compound & space group & theory & density of electronic states g(E) within roughly 0.2 eV on either side of the Fermi level [states/eV per atom] \\
\hline
In$_3$As$_2$S & P-3m1 & TM & 0.206 \\
Nb3Al5 & Cmmm & r²SCAN & 0.451 \\